First-principles data

## B2 HfRh, structure optimized with r2SCAN
r²SCAN+SOC + Boltzmann transport with a constant mean free path results
remark: the same calculation in r2SCAN missed its lab check; the lattice has imaginary phonons at 295 K in one or more functionals
Hall carrier density at 295 K from the absolute value of the average Hall coefficient: 8.31 ×10²² cm⁻³
Hall-effect mobility at 295 K per nm of carrier mean free path: 1.18 cm2/V·s

## ordinary bond between two Si atoms near the boundary between SiO₂ and Si₀.₅Ge₀.₅(001) epitaxially strained to Si, 1.6 Å into the Si0.5Ge0.5 from interface 1, total charge 0, reaction: among the atoms of Si-Si + H2O, a step that breaks Si-Si and O-H and forms Si-O, Si-H and Si-O
HSE06 results
remark: one path at one site in one model; not checked against measurements
energy change of the reaction (products minus reactants): 0.33 eV

## (Zn, Ti) co-doped layered hexagonal GaN with 25% Zn and 25% Ti on the cation sites, layers held flat, 0 GPa, Ga₂₄Zn₁₂Ti₁₂N₄₈ quasirandom supercell, single configuration
r²SCAN+rVV10 results
remark: not checked against measurements
energy relative to the wurtzite phase: 227.4 meV per formula unit

## clean TiSi₂(001) with the C54 structure, aniline adsorbed, 1.57 nm² periodic slab, gas held at 10 Pa
transition-state theory on r²SCAN+rVV10 results
remark: not checked against measurements; includes a rearrangement of the surface; the slab has a lower form
lg θeq for molecular adsorption at 250 °C, with no reactions considered: 0.0

## aqueous cleavage of the B-N bond of B(OH)2-NHB(NH2)2 (a cluster model of boron nitride) by HF, associative pathway, 3 additional explicit waters, etchant concentration 1 mol/L
r²SCAN-D4/SMD//B3LYP-D4 results
remark: this method missed its lab check; the change with temperature is unreliable
log10 of the pseudo-first-order Eyring rate constant per bond in s⁻¹ at 80 °C and 1 mol/L etchant: 3.3

## AlH₂(acac)* on Ir(111), acac: acetylacetonate
rev-vdW-DF2 results
remark: this method missed its lab check on binding energies; a bond is so stretched that an adsorbate may be little more than its pieces
adsorption free energy in the harmonic approximation at 200 °C and 10 Pa: -2.41 eV
adsorption free energy in the harmonic approximation at 300 °C and 10 Pa: -2.13 eV
adsorption free energy in the harmonic approximation at 400 °C and 10 Pa: -1.86 eV

## gaseous SiMe2(NH2)2, name: diaminodimethylsilane
binary-encounter-Bethe (BEB) theory on Hartree-Fock orbitals with an ωB97M-V threshold results
remark: not checked against measurements
peak total electron-impact ionisation cross-section: 14.0 Å²
electron impact energy at maximum σ_ion: 74 eV

## C (Fd-3m), Na on C's site, in its lowest form at each charge
DD-r²SCAN results
relaxation volume of the defect with charge 0: 10.3 Å^3
formation energy sensitivity to equibiaxial tensile strain in the (001) plane for the defect with charge 0, ∂E_form/∂ε: -540 meV/%
formation energy change per unit tensile strain under [110] uniaxial stress, defect charge 0: -267 meV/%

## monoclinic P21/c Hf₀.₅Zr₀.₅O₂ co-doped with Y (6.25%) and Ta (6.25%) on the cation sublattice, coherent with the (001) plane of the polar phase at +2% biaxial strain, in its own most stable orientation, one SQS supercell (Hf₁₄Zr₁₄Y₂Ta₂O₆₄)
r2SCAN results
remark: not checked against measurements
smallest pseudocubic lattice constant: 5.155 angstrom
intermediate pseudocubic lattice parameter: 5.162 angstrom
longest pseudocubic axis: 5.378 angstrom

## amorphous In-Ga-Zn oxide (In:Ga:Zn = 1:1:2), In atom (neighbours O at 2.11, 2.12, 2.13, 2.15 and 2.19 Å; nearest metal Zn at 2.89 Å; 3.03 Å from the defect) at an O vacancy holding two H (charge +1; as two H on metals; the missing O was bonded to 1 Ga and 2 Zn; nearest metals Ga at 1.9 Å, Zn at 2.0 Å, Zn at 2.2 Å, Zn at 3.2 Å and Ga at 3.3 Å)
r2SCAN results
remark: a learned potential made the glass; the structure isn't a minimum in HSE06; this method's Ga and In couplings were 30 to 70% too small in two measured radicals; the isotropic part lacks core polarization; this form is never the stable one in HSE06
isotropic part of the ¹¹⁵In hyperfine tensor: -31.7 MHz
smallest-magnitude principal value of the ¹¹⁵In hyperfine tensor: -30.3 MHz
principal ¹¹⁵In hyperfine coupling constant of intermediate magnitude: -31.9 MHz
principal ¹¹⁵In hyperfine coupling constant of greatest magnitude: -32.9 MHz

## (001)-oriented Si with an otherwise Cl-saturated 2×1 surface reconstruction, reaction PCl3(g) → PCl2* + Cl* (dissociative adsorption) at the two atoms of one dimer (bare Si and bare Si), 2.36 nm² surface cell
HSE06-D3(BJ)//r²SCAN+rVV10 results
remark: not checked against measurements
ΔE_ads of the pre-reaction complex (negative when bound): -1.10 eV
reaction energy ΔEr with respect to the isolated reactants: -2.97 eV

## InGaZnO₄ quenched into the amorphous state at 3 K ps⁻¹, Zn atom (bonded to 5 O at 2.00 to 2.40 Å), melt-quench model no. 5, without defects
r²SCAN with semicore states results
remark: such values missed their lab check; a learned potential made the glass
⁶⁷Zn C_Q: -22.9 MHz

## the gas-phase dissociative ionization e⁻ + ZnMe(OAc) → ZnMe + OAc⁺ (rearranged) + 2 e⁻
ωB97M-V//ωB97X-D3(BJ) results
remark: not checked against measurements
thermochemical onset at 0 K: 12.22 eV

## a-InGaZnO (In:Ga:Zn = 10:1:1), In atom (neighbours O at 2.07, 2.08 and 2.09 Å; nearest metal In at 3.20 Å; 1.69 Å from the defect) with the most spin in its sphere at an O vacancy (charge +1; the missing O was bonded to 3 In; nearest metals In at 1.7 Å, In at 2.1 Å, In at 2.7 Å, In at 3.0 Å and In at 3.5 Å)
r2SCAN results
remark: not checked against measurements; a learned potential made the glass; the structure isn't a minimum in HSE06; this method's Ga and In couplings were 30 to 70% too small in two measured radicals; the isotropic part lacks core polarization; this form is never the stable one in HSE06
isotropic part of the ¹¹⁵In hyperfine tensor: 2895 MHz
smallest-magnitude principal value of the ¹¹⁵In hyperfine tensor: 2801 MHz
principal ¹¹⁵In hyperfine coupling constant of intermediate magnitude: 2803 MHz
principal ¹¹⁵In hyperfine coupling constant of greatest magnitude: 3082 MHz

## gas-phase dissociation TaEtCl → TaEt + Cl
CCSD(T)//ωB97X-D3(BJ) results
remark: not checked against measurements; a ground state's spin is unsure; spin-contaminated
D_0: 5.14 eV

## O interstitial in amorphous In-Ga-Zn-O (In:Ga:Zn = 2:1:1), at a site where it rests at charge 0 as a peroxide ion, with O bonded to Zn at 2.06 Å, In at 2.18 Å, In at 2.40 Å, and O bonded to In at 2.16 Å, In at 2.19 Å, Zn at 2.28 Å
r2SCAN results
remark: a learned potential made the glass; not checked against measurements, and a related check on crystals missed; a single hole may be bound too weakly; one site in one model
(0/1−) charge transition level below the CBM: 0.61 eV
(1−/2−) charge transition level below the CBM: 0.79 eV
(0/1−) charge transition level above the VBM: 0.43 eV
(1−/2−) charge transition level above the VBM: 0.25 eV